Crystal  Case  Theory  Remark  Transition level above valence band of 3C-SiC (0/-1) [eV]
an O dangling bond (backed by one Si) near the interface of SiO2 on 3C-SiC(001)  3.6 Å into the amorphous SiO2 from interface 1  HSE06  one site in one model; its depth differs with its charge; this method missed its lab check  1.29